DFT results

crystal	space group	theory	remark	highest phonon wavenumber at q = 0 (without LO–TO splitting) [1/cm]
Lu6O3N2	C2/m	PBEsol	without LO-TO splitting	493
hexagonal VB2	-	PET-OMat-S (machine-learned potential)	without LO-TO splitting	911
CaAg2Al	P63/mmc	PET-OMAD-S (machine-learned potential)	without LO-TO splitting	245
Ru8Ag	I4/mmm	MACE-MPA-0 (machine-learned potential)	without LO-TO splitting	182